Computed values

CuMoO4-III [P-1] by AM05 (remark: not the ground state) → highest spin moment of any atom 0.001 μ_B
CaNi₂RuO₆ [R3], Heᵢ[0], cell size N_atoms = 40 by r2SCAN → highest spin moment of any atom 1.733 μ_B
(100)-oriented UCu₂Si₂ surface [I4/mmm], 5.8 Å thick layer by PBEsol (remark: doubtful: the result may have an error that comes from the set-up or the analysis) → highest spin moment of any atom 2.218 μ_B
V2S3 [R-3c], (10-11) surface, 7.0 Å film by r2SCAN → highest spin moment of any atom 2.130 μ_B
MnCr2Se4 [Fd-3m] by r2SCAN+SOC → highest spin moment of any atom 4.329 μ_B, max. abs. orbital moment on a single atom 0.008 μ_B
double perovskite Ba₂YOsO₆, Hf_Y, substituted fraction x = 1/4 by revPBE0 (remark: not the ground state; doubtful: differences from other cells or methods may come from unequal k-meshes, smearings or other settings) → highest spin moment of any atom 1.931 μ_B
Mn₂NiO₈, nanosheet by r2SCAN → highest spin moment of any atom 1.514 μ_B
SrBi2SnO6 [R3], neutral Bi vacancy (site 1 of 2), 30-atom cell by r2SCAN → highest spin moment of any atom 0.120 μ_B
CuTa2O6 [Imm2] by r2SCAN+rVV10 → highest spin moment of any atom 0.667 μ_B
UPt [Cmcm], (001) surface, 4.0 Å film by PBEsol (remark: doubtful) → highest spin moment of any atom 1.715 μ_B
Mg₄VO₅ [I4/m] by optB88-vdW (remark: not the ground state) → highest spin moment of any atom 2.622 μ_B
Fe₂BiSbO₈ [Immm] by HSE06 (remark: not the ground state) → highest spin moment of any atom 4.215 μ_B, ΔH_mix relative to FeBiO₄ (Cmmm) and FeSbO₄ (Cmmm) 3.544 meV per atom
XA-type Fe₂CoSi, Ni_Co, substituted fraction x = 1/8 by HSE06 → highest spin moment of any atom 3.064 μ_B
RbKMn₂F₆ [I4̄2m] by PBEsol (remark: not the ground state) → highest spin moment of any atom 4.563 μ_B, magnetocrystalline anisotropy energy (positive for an easy axis) 0.000 meV per atom, magnetocrystalline anisotropy energy density (positive for an easy axis) 0.000 MJ/m³, orbital moment of the most magnetic element 0.000 μ_B, ΔH_mix relative to KMnF₃ (I4/mcm) and RbMnF₃ (I4/mcm) 1.793 meV per atom
Ba3Ti4O9 [R-3m] by sX-LDA → highest spin moment of any atom 0.927 μ_B
(010)-oriented CrAl surface [Pnma], 4.1 Å thick layer by r2SCAN → highest spin moment of any atom 1.213 μ_B